First-principles data

Within DFT-PBE, a (100)-oriented slab of ordered W0.5Mo0.5Si2 (t_film ≈ 8 Å, surface ∥ parent {001}_tet, Al replacing the outermost Si) is found to have a ⟨dNN⟩ of 2.605 Å, a vertical height h between the lowest and highest atoms of 6.613 Å and a distance from a substituent to the closest unsubstituted atom of the slab of 2.631 Å.
Within DFT-PBE, the (11-20) facet of InGaAlAs3 in P3m1 (film thickness 6.3 Å) is found to have a ⟨dNN⟩ of 2.507 Å, a slab thickness d between the centres of the outermost atoms of 4.914 Å and a shortest interatomic contact of 2.455 Å.
Within DFT (r2SCAN), the (10-10) surface of wurtzite CdTe in P63mc (15.9 Å film) is found to have a ⟨dNN⟩ of 2.803 Å, a slab thickness d between the centres of the outermost atoms of 13.90 Å and a shortest interatomic contact of 2.719 Å.
The (11-20) facet of YAgSe2 in P3m1 (film thickness 6.2 Å) was studied in DFT (LDA), where its ⟨dNN⟩ equals 2.576 Å, its slab thickness d between the centres of the outermost atoms equals 4.398 Å and its shortest interatomic contact equals 2.468 Å.
Within DFT-PBE, the (100) surface of In3Ga2As5 in I-4m2 (4.3 Å film) is found to have a ⟨dNN⟩ of 2.534 Å, a slab thickness d between the centres of the outermost atoms of 2.994 Å and a shortest interatomic contact of 2.428 Å.
Within DFT-PBEsol, a (110) film of CaLaCd2 (about 11 Å thick, with Y for the outermost Ca) is found to have a ⟨dNN⟩ of 3.210 Å, a vertical height h between the lowest and highest atoms of 8.125 Å and a distance from a substituent to the closest unsubstituted atom of the slab of 3.134 Å.
The (11-20) facet of InAlNSb in P3m1 (film thickness 7.9 Å) was studied in DFT-PBE, where its ⟨dNN⟩ equals 2.118 Å, its slab thickness d between the centres of the outermost atoms equals 7.435 Å and its shortest interatomic contact equals 1.804 Å.
Within DFT (LDA), the (010) facet of m-HfO2 (film thickness 10.3 Å) is found to have a ⟨dNN⟩ of 2.012 Å, a slab thickness d between the centres of the outermost atoms of 9.296 Å and a shortest interatomic contact of 1.900 Å.
Within DFT-PBEsol, the (010) facet of ordered Mg0.5Zn0.5O in Cm (film thickness 4.9 Å) is found to have a ⟨dNN⟩ of 1.902 Å, a slab thickness d between the centres of the outermost atoms of 3.278 Å and a shortest interatomic contact of 1.854 Å.
The (010) facet of ordered Zr0.5Ti0.5Si2 in Pmmn (film thickness 3.6 Å) was studied in DFT (LDA), where its ⟨dNN⟩ equals 2.452 Å, its slab thickness d between the centres of the outermost atoms equals 2.964 Å and its shortest interatomic contact equals 2.283 Å.
Within DFT-PBEsol, the (001) surface of galena (PbS) in Fm-3m (11.8 Å film) is found to have a ⟨dNN⟩ of 2.720 Å, a slab thickness d between the centres of the outermost atoms of 8.747 Å and a shortest interatomic contact of 2.712 Å.
Within DFT-PBE, the (100) surface of TiTaO4 in I-4m2 (5.9 Å film) is found to have a ⟨dNN⟩ of 1.918 Å, a slab thickness d between the centres of the outermost atoms of 5.022 Å and a shortest interatomic contact of 1.817 Å.
The (11-20) surface of CoCuSn2 in P-3m1 (8.0 Å film) was studied in DFT-PBEsol, where its ⟨dNN⟩ equals 2.514 Å, its slab thickness d between the centres of the outermost atoms equals 5.943 Å and its shortest interatomic contact equals 2.509 Å.
The (0001) surface of Fe3Sn in P63/mmc (6.4 Å film) was studied in DFT-PBEsol, where its ⟨dNN⟩ equals 2.493 Å, its slab thickness d between the centres of the outermost atoms equals 4.825 Å and its shortest interatomic contact equals 2.399 Å.
Within DFT-PBEsol, the (110) surface of Mg2PdZn in P4/mmm (9.1 Å film) is found to have a ⟨dNN⟩ of 2.712 Å, a slab thickness d between the centres of the outermost atoms of 7.020 Å and a shortest interatomic contact of 2.632 Å.
A 2D sheet of Bi2SSeTe in R3m (number of layers: 2) was studied in PBE+D3(BJ), where its ⟨dNN⟩ equals 2.941 Å, its vertical height h between the lowest and highest atoms equals 16.55 Å and its avg. interlayer spacing equals 9.609 Å.
The (001) facet of α-cristobalite SiO2 (film thickness 6.8 Å) was studied in DFT (LDA), where its ⟨dNN⟩ equals 1.574 Å, its slab thickness d between the centres of the outermost atoms equals 5.611 Å and its shortest interatomic contact equals 1.512 Å.
The (100) facet of Mg5CdO6 in C2/m (film thickness 13.9 Å) was studied in DFT-PBE, where its ⟨dNN⟩ equals 2.095 Å, its slab thickness d between the centres of the outermost atoms equals 12.71 Å and its shortest interatomic contact equals 2.038 Å.
The (010) facet of ordered Ga0.8Al0.2P0.2As0.8 in Cm (film thickness 6.0 Å) was studied in DFT-PBEsol, where its ⟨dNN⟩ equals 2.404 Å, its slab thickness d between the centres of the outermost atoms equals 4.498 Å and its shortest interatomic contact equals 2.329 Å.
The (001) facet of ordered Sc0.5In0.5N in I4_1/amd (film thickness 6.8 Å) was studied in DFT-PBEsol, where its ⟨dNN⟩ equals 2.204 Å, its slab thickness d between the centres of the outermost atoms equals 4.610 Å and its shortest interatomic contact equals 2.103 Å.
The (110) facet of Ru2CoSn in Fm-3m (film thickness 8.8 Å) was studied in DFT-PBE, where its ⟨dNN⟩ equals 2.571 Å, its slab thickness d between the centres of the outermost atoms equals 7.183 Å and its shortest interatomic contact equals 2.525 Å.
The (010) surface of M'-YTaO4 in P2/c (10.8 Å film) was studied in DFT-PBEsol, where its ⟨dNN⟩ equals 1.959 Å, its slab thickness d between the centres of the outermost atoms equals 9.990 Å and its shortest interatomic contact equals 1.845 Å.
Within PBE+D3(BJ), a sheet of W4As3Te2I3 in Pm (2 layers) is found to have a ⟨dNN⟩ of 2.635 Å, a vertical height h between the lowest and highest atoms of 23.65 Å and an avg. interlayer spacing of 13.30 Å.
Within DFT (LDA), the (11-20) surface of CoPt in R-3m (5.3 Å film) is found to have a ⟨dNN⟩ of 2.444 Å, a slab thickness d between the centres of the outermost atoms of 3.918 Å and a shortest interatomic contact of 2.395 Å.